Calculated properties

With DFT-r2SCAN, we obtain for InAl3N2P2 in Cm, monoclinic an average DOS within approximately ±0.2 eV of the Fermi level of 0.028 states/eV per atom.